Computed values

| Compound | Space group | System | Theory | Result |
|---|---|---|---|---|
| orthorhombic In2Al3As4Sb | Imm2, #44 | with the lattice vectors of Ga2Al3As4Sb | DFT-r2SCAN | calculated band gap 1.2 eV |
| orthorhombic Sr4AuCd3 | Pmm2, #25 | - | vdW-DF2 | density of states within about 0.2 eV of the Fermi level 0.758 states/eV per atom |
| Ba3Ga4Ge2 | C2/m | on the lattice of Ba3Ga4Si2 | DFT-PBEsol | density of states within about 0.2 eV of the Fermi level 0.467 states/eV per atom |
| trigonal TeP2O6F2 | P-3, #147 | - | r²SCAN+D3(BJ) | energy of formation -2.1 eV per atom |